We ran ωB97X-D3(BJ) on the reaction of GeCl(OCH3)3 with CH3OH to form Ge(OCH3)4 and HCl in the gas phase and found that its distance between the newly bonded Ge and O atoms in the first product is 1.75 Å, its Mayer bond order between the newly bonded Ge and O atoms in the first product is 1.08, its Hirshfeld stockholder charge on the first product's germanium atom is 0.64 e, its length of the newly formed H–Cl bond in the second product is 1.28 Å and its Mayer bond order of the second product's new hydrogen–chlorine bond is 0.99.

We ran optB88-vdW on rev-vdW-DF2 geometries on an ordered monolayer of the amine C8H19N (R-NH2 → RNH2*, R = octyl) on bare CoSi2(111), ending in a Si-Co-Si trilayer (4.1 molecules per nm², 2 per cell) (remark: this kind of calculation missed its lab check; such changes were mostly too negative; noisy by about 0.05 eV; not every molecule is bonded to the surface) and found that its work function shift ΔΦ on coating is -2.41 eV.

We ran r2SCAN ΔSCF on HSE06 geometries on a Ga atom (bonded to 3 N at 1.87 to 1.89 Å; 2.3 Å from the defect's centre; 1.1 Å into the GaN from the interface at the Ga face (0001) of GaN) at an O vacancy (charge +2; 0.7 Å into the amorphous SiO2 from the interface at the Ga face (0001) of GaN) in a stack of SiO2/GaN stack with interfaces on the polar GaN faces (remark: atoms' shifts narrowly missed their lab check; one small model of the interface) and found that its ΔE_B(Ga 2p) with respect to the mean E_B inside the GaN without the defect is 1.80 eV.

We ran optB88-vdW//rev-vdW-DF2 on the reaction Ru(hfac)2(CO)2* → Ru(hfac)(CO)2* + hfac* on Ru(0001) precovered with 0.6 hfac per nm² (1.59 nm² cell, hfac: hexafluoroacetylacetonate) (remark: the same calculation in rev-vdW-DF2 missed its lab check on clean surfaces' barriers; the clean surface was searched harder than the layer; DFT didn't follow the whole path; the clean surface's value is doubtful; it binds differently on the clean surface) and found that its difference in gas-referenced transition-state energy between the covered and clean surfaces (covered − clean) is -0.08 eV.

When an ordered monolayer of the alkyne C10H18 (R-C≡CH → RCC* + ½ H2, R = octyl) on unmodified tantalum (110) (3.72 molecules per nm², 2 per cell) is calculated with optB88-vdW on rev-vdW-DF2 geometries (remark: not checked against measurements; noisy by about 0.05 eV), the work function of the bare surface is 4.99 eV.

We ran hybrid DFT (HSE06) on the Al_Mg-N_O associate in rocksalt magnesium oxide (in its lowest form at each charge) (remark: the pair may not be bound; the supercell may bias an open shell's anisotropy; not checked against measurements) and found that its biaxial strain coefficient of the defect formation energy ((001) plane, tensile positive), lowest value over all orientations, charge state +2, Fermi energy at the valence-band edge is -57 meV/%, its (dE_f/dε_∥)_max over orientations, (001) biaxial strain, tension positive, q = +2, E_F = E_VBM is -30 meV/%, its dE_f/dε for uniaxial stress ∥ [110] (ε > 0 in tension, q = +2, E_F = E_VBM, min. over orientations) is -27 meV/% and its upper limit over orientations of the formation energy vs. tensile strain slope, uniaxial stress along [110], charge +2, Fermi energy at the valence band edge is -14 meV/%.

We ran rev-vdW-DF2 on r2SCAN+rVV10 geometries on one H2 molecule in a-CaMgSi2O6 (remark: not checked against measurements; a learned potential made the glass; in some cells a lower path may be missing, or one of the path's saddles is unconfirmed, so the barrier may be too low) and found that its 5-cell median of the bottleneck energy on the easiest permeation path through the glass, relative to the permeant in vacuum is 1.05 eV and its median migration energy E_m of 5 model cells (deepest site to the peak of the lowest-barrier path across the glass) is 1.09 eV.

We ran r2SCAN+rVV10 on the etch step (*As)2(*AsBr)InBr → the surface without it + InBr(g) (InBr leaving; once the site has reacted with 1 Br2) on In0.5Ga0.5As(110) at zero adsorbate coverage (1.46 nm² cell) (remark: it's only for a move to another site; the alloy is an ordered stand-in; the saddle may be that of another motion) and found that its In–As separation at the saddle point (shortest of 3 bonds broken in the reaction) is 2.99 Å, its In–As separation at the saddle point (longest of 3 bonds broken in the reaction) is 5.50 Å and its ν_imag of the transition state (lower bound) is 68 cm-1.

We ran DFT (r2SCAN) on an O atom (bonded to 3 In and 1 Ga; 3.75 Å from the defect) at an O vacancy (charge +2; the missing O was bonded to 2 In and 1 Ga; nearest metals Ga at 2.0 Å, In at 2.1 Å, In at 2.5 Å, In at 3.0 Å and In at 3.2 Å) in amorphous indium-gallium oxide (1:2 In:Ga) (remark: such values missed their lab check; a learned potential made the glass; the sign means little, as η is near 1) and found that its NQCC C_Q for ¹⁷O is 5.20 MHz and its quadrupolar asymmetry parameter η_Q is 0.91.

We ran optB88-vdW//rev-vdW-DF2 on the reaction CO2* → CO* + O* on Ir(211) precovered with 9.1 CO per nm² (1.09 nm² cell) (remark: not checked against measurements) and found that its Δ_rE for separately adsorbed species is 0.42 eV.

We ran TASK on r2SCAN+rVV10 geometries on (001)-oriented polar orthorhombic ZrO2 (space group Pca2_1) between short-circuited (110)-oriented tungsten electrodes (8 cation planes thick, bcc W strained to fit the film, abrupt single-domain model, polarization counted from cubic fluorite, with 1/2 O added and 1/2 H added for each outermost cation at its top interface, at the top electrode) (remark: the same calculation in r2SCAN+rVV10 missed its lab check; includes any change in the interface's bonding) and found that its electron barrier change ΔΦ_n upon polarization switching (away from the electrode minus toward it) is 0.17 eV.

We ran CCSD(T)//ωB97X-D3(BJ) on the gas-phase dissociative electron attachment e⁻ + SiMe3(nBu) → SiMe3 + nBu⁻ (remark: not checked against measurements) and found that its thermodynamic threshold (T = 0 K) is 3.83 eV.

We ran DFT (r2SCAN) on an O atom (bonded to 2 In and 1 Zn; 3.79 Å from the defect) at two interstitial H from a split H2 (charge 0; as one H on metal and a hydroxyl; the metals nearest to either H are Zn at 1.7 Å, Zn at 1.8 Å, Zn at 2.2 Å, In at 2.6 Å and In at 2.8 Å) in amorphous In-Ga-Zn oxide (In:Ga:Zn = 2:1:3) (remark: not checked against measurements; a learned potential made the glass; with the core hole its sign may differ) and found that its initial-state ΔBE(O 1s) vs. the O mean in the defect-free film is -0.72 eV and its change in the atom's initial-state O 1s binding energy on introducing the defect is 0.14 eV.

We ran PBEsol on rescaled r2SCAN geometries (VASP) on Sb_Al at the (111) intrinsic stacking fault in cubic AlN (aluminum nitride) [F-43m] (charge 0) (remark: not checked against measurements) and found that its segregation energy at the site closest to the fault plane (negative = bound) is 0.358 eV and its segregation energy at the lowest-energy site near the fault (negative = bound) is 0.022 eV.

We ran hybrid DFT (HSE06) on Hg on Al's site in α-Al2O3 [R-3c] (charge 0, spin 1/2, about C1 symmetry, nucleus: O with 3 Al at 1.83 to 1.96 Å and 1 Hg at 2.28 Å, 2.69 Å from the atom with the most spin) and found that its ¹⁷O isotropic hyperfine coupling constant is -13.6 MHz, its axial component of the ¹⁷O hyperfine tensor, (A∥ − A_iso)/2 is -14.5 MHz, its quadrupolar coupling constant χ of oxygen-17 is 1.90 MHz, its electric field gradient asymmetry parameter is 0.71, its spin-up minus spin-down electron count in the atom's Voronoi cell is 0.081 electrons and its spin-up minus spin-down s occupation in the atom's PAW sphere is 0.002 electrons.

When the gas-phase reaction NbCl5(NMe3) → NbCl5 + NMe3 is calculated with a collision-limit estimate on CCSD(T)//PBE0-D3(BJ) (remark: not checked against measurements), the log10 of an upper bound on the high-pressure rate constant in s⁻¹ at 200 °C is 6.7, the log10 of an upper bound on the high-pressure rate constant in s⁻¹ at 300 °C is 8.6 and the log10 of an upper bound on the high-pressure rate constant in s⁻¹ at 400 °C is 10.0.

When the N_i-V_Mo associate in monoclinic Al8Mo3 [C2/m] (vacancy on the 2a Mo site, cell with β = 101°) is calculated with DFT (PBEsol) (remark: not checked against measurements), the formation energy above that of the most favorable N site, at the Al-rich extreme where the formation energy of a native defect falls to zero is 0.10 eV, the formation energy above that of the most favorable N site, at the Mo-rich extreme where the formation energy of a native defect falls to zero is 2.49 eV and the relative formation energy of N (most stable site = 0) at chemical potentials midway between the two limits is 1.27 eV.

When 4H-SiC (P63mc) with O on 1.56% of the Si sites (7.6×10²⁰ cm⁻³) (periodic array of neutral dopants, site beside 4 C (hexagonal), at the undoped r2SCAN lattice, site symmetry m, no spin-orbit coupling) is calculated with LAK on r2SCAN geometries (remark: not checked against measurements; another form is close in energy, and other methods may prefer it), the calculated band center of the lowest spin-minority impurity band in the band gap, measured from the valence band maximum is 1.94 eV, the calculated E_IB,bottom − E_V for the lowest minority-spin impurity band in the gap is 1.76 eV, the calculated maximum energy of the lowest minority-spin defect band in the gap above the valence band edge is 2.06 eV, the degree of occupation of the lowest minority-spin impurity band in the forbidden gap is 0.0 %, the O-projected weight of the lowest spin-minority gap impurity band is 9 % and the neighbor-atom character around O of the lowest in-gap impurity band in the minority-spin channel is 46 %.

When Ir_1 on Hf(0001) is calculated with transition-state theory on PBEsol (remark: the same calculation in r2SCAN+rVV10 missed its lab check on barriers), the rate constant k_hop(25 °C) per path, easiest direction is 300000 s⁻¹, the rate constant k_hop(100 °C) per path, easiest direction is 7.5e+06 s⁻¹, the rate constant k_hop(250 °C) per path, easiest direction is 2.9e+08 s⁻¹ and the rate constant k_hop(400 °C) per path, easiest direction is 2.2e+09 s⁻¹.

When the Ga_In-V_In associate in bixbyite indium oxide [Ia-3] (on the In site with 6 O neighbours at a mean 2.19 Å and the In site with 6 O neighbours at a mean 2.19 Å, net spin 3 μB at charge +2 and 2 μB at charge +1) is calculated with hybrid DFT (HSE06) (remark: the same atoms are lower as another defect; the carrier changes its orbital on the way; the host also self-traps holes; such barriers missed their lab check, and real ones can be far lower), the Marcus hole-capture barrier, q = +1 is 0.04 eV.

We ran r2SCAN on HSE06 geometries on the Ta_Zr-Y_Zr associate in monoclinic zirconia (charge -1, spin 1/2, about C1 symmetry, nucleus: O with 1 Ta at 2.03 Å and 2 Zr at 2.09 to 2.15 Å, 2.03 Å from the atom with the most spin) (remark: in a test radical the isotropic part was over 25% off the all-electron value) and found that its ¹⁷O isotropic hyperfine coupling constant is 0.68 MHz and its axial component of the ¹⁷O hyperfine tensor, (A∥ − A_iso)/2 is -2.27 MHz.

When interstitial Li in GaAl7N8 [Cm] (an ordered alloy, with the pure elements as reservoirs) is calculated with hybrid DFT (HSE06) (remark: a lower state may be missing; not checked against measurements), the E_form (E_F at midgap) is 1.14 eV, the most stable charge state with the Fermi level at midgap is 1 e and the formation energy E_f of the defect with charge +1 for a Fermi level at the top of the valence band is -1.47 eV.

We ran r2SCAN ΔSCF on r2SCAN+rVV10 geometries on an F atom (in F3S; bonded to S; F-S 1.60 Å) of reacted SF6 (split into F3S (on Ge), F (on Ge) and 2 × F (on Si)) on clean Si0.5Ge0.5(100)-p(2×2) with buckled dimers (coverage 0.82 per nm²) (remark: not checked against measurements; one random arrangement of the alloy; other products may be lower) and found that its initial-state contribution to the F 1s core-level shift relative to F bonded to S in gas-phase SF6 is -0.78 eV.

When the reaction [CH3][N]1[SiH2]2[N]([CH3])[C]12[CH3]* → cyclo[C(CH3)(NCH3)N(CH3)SiH2]* on Ni/Si-terminated NiSi(010) (axes b < a < c) is calculated with harmonic transition-state theory on RPBE//rev-vdW-DF2 (remark: a bond is so stretched that an adsorbate may be little more than its pieces; further bonds break past the saddle), the log10 k_f(200 °C) in s⁻¹ is 7.7, the log10 k_f(300 °C) in s⁻¹ is 8.7 and the log10 k_f(400 °C) in s⁻¹ is 9.5.

When a 6-layer stack of BN in Ab Bc Ca Bc Ab Bc stacking (sites lettered from the bottom, anions in capitals) is calculated with rev-vdW-DF2 with spin-orbit coupling (remark: not checked against measurements), the VBM weight on layer 6 from the bottom is 0.00 %, the M-valley conduction band edge E_c relative to the vacuum level on the upper side is -1.805 eV, the CBM weight on layer 1 from the bottom is 5 %, the CBM weight on layer 2 from the bottom is 16 %, the CBM weight on layer 3 from the bottom is 51 % and the CBM weight on layer 4 from the bottom is 19 %.

When the Fe_i defect in wurtzite cadmium selenide [P63mc] is calculated with r2SCAN+rVV10 with HSE06 band edges (remark: a lower state may be missing; such peaks were too low in GaN), the luminescence band maximum for radiative capture of a hole by the defect with charge +1 is 0.62 eV.

When the etch step (*Ge)2(*GeH)Ge(OH) + HF(g) + HF(g) → (*Ge)2GeF(OH) + *GeH2 + HF(g) (HF breaking the Ge-Ge dimer bond, with a second HF as the proton's relay) on (2×1)-reconstructed Ge(100) surface with one OH/H pair on every dimer and all OH on the same side of the row (at the Ge that starts bonded to O at 1.80, Ge at 2.44, Ge at 2.45 and Ge at 2.51 Å, whose 2.51 Å bond breaks, 1.28 nm² cell) is calculated with rev-vdW-DF2//r2SCAN+rVV10 (remark: r2SCAN+rVV10 missed its lab check on barriers; the relay never takes the proton), the E(TS) − E(adsorbed reactants) is 1.61 eV, the ΔE_TS vs. isolated reactants is -0.02 eV and the E_a,rev (from an intermediate) is 1.29 eV.

We ran DFT (PBEsol) on perovskite CaTiO3 with 4 Ca replaced by Nd and 4 Ti by Al in a supercell of 8 formula units (one quasi-random cell, stress-free, space group P1, pseudocubic axes a ≤ b ≤ c, single domain at 0 K and fixed strain) (remark: the same calculation in r2SCAN+rVV10 missed its lab check; the perovskite cell's tilts and polarity may come from its cation order; the cell is polar, so this may be a frozen ferroelectric's response; r2SCAN+rVV10 overestimates undoped CaTiO3's permittivity) and found that its a-axis relative permittivity between −1 and +1 MV/cm is 43.8, its dielectric polarisation induced along a by a 1 MV cm⁻¹ field in the lower-permittivity sense is 3.76 μC cm⁻², its energy storage density at 1 MV/cm along the a axis, in the stiffer sense is 1.85 J/cm³, its field-induced polarization along a at 1 MV/cm (softer sense) is 3.82 μC cm⁻² and its stored energy density at 1 MV/cm along a (softer field polarity) is 1.89 J/cm³.

We ran DFT (r2SCAN) on an additional tin atom in the amorphous Si2N2O matrix (charge +2, mean over cells' lowest sites) (remark: a learned potential made the glass; the guest binds to a flaw of the glass in some cells) and found that its atoms-in-molecules (AIM) charge on Sn is 1.40 e and its total spin moment of the cell is 0.0 μB.

We ran RPBE at r2SCAN's lattice on the H_i-H_i associate in rhombohedral perovskite lanthanum aluminate (charge +2, Ci symmetry, local vibrational mode: the highest of 5, shared by the defect's H and H) and found that its harmonic wavenumber ν̃ is 3288 cm-1.

When polar orthorhombic (Pca21) HfO2 with Ca on 6.25% of the cation sites and compensating vacancies on 3.12% of the O sites ((111) film at -2% biaxial strain, one quasi-random Hf30Ca2O62 cell) is calculated with r2SCAN+rVV10, the mean atomic charge of Ca from Bader analysis is 1.57 e and the mean atomic charge of O from Bader analysis is -1.36 e.

When the reaction RhCl3(g) + SiHCl3(g) → Rh(SiCl3)Cl2(g) + HCl(g) is calculated with ωB97M-V//ωB97X-D3(BJ) (remark: not checked against measurements; a ground state's spin is unsure), the heat of reaction ΔH at 298 K is -90.1 kJ/mol, the reaction Gibbs energy Δ_rG at 100 °C and 1 bar is -82.0 kJ/mol, the reaction Gibbs energy Δ_rG at 200 °C and 1 bar is -79.3 kJ/mol, the reaction Gibbs energy Δ_rG at 300 °C and 1 bar is -76.6 kJ/mol and the reaction Gibbs energy Δ_rG at 400 °C and 1 bar is -73.9 kJ/mol.